DFT results

reaction Hf(NH2)CpCl* → Hf(NH2)(Cp)* + Cl* on Hf/N-terminated HfN(100); rev-vdW-DF2; breaking Hf-Cl bond distance at the TS 3.34 angstrom; TS imaginary mode frequency with a frozen slab (absolute value) 61 1/cm; q_Bader(ads) at the TS -0.66 e; E_ZPE(TS) − E_ZPE(IS) -0.02 eV